Calculated properties

PtFe3SeTe3 (P3m1)
functional: SevenNet-0 (machine-learned potential)
ΔHf: -0.07 eV atom⁻¹

wurtzite CdS (P63mc), -2.4% uniaxial strain along [11-20]
functional: DFT-LDA
calculated Eg^dir: 0.898 eV
experiment: unstrained CdS (wurtzite, P63mc): band gap 2.42 eV (at Γ)

InB3N4 (Imm2)
functional: PET-MAD-S 1.6+D3(BJ) (machine-learned potential)
remark: without LO-TO splitting
highest optical phonon frequency at Γ: 1661 cm^-1

K2ZrMoO6 (P4/mmm), at 8 GPa
functional: PET-OMat-S (machine-learned potential)
average volume per atom: 12.9 Å³/atom